Calculations on hexagonal CdS (10-10) deposited on tetragonal BaWO4 (101) with r²SCAN+rVV10 with HSE06 band edges yield a valence band step from the substrate to the film of 1.62 eV and a conduction band step from the substrate to the film of -2.41 eV.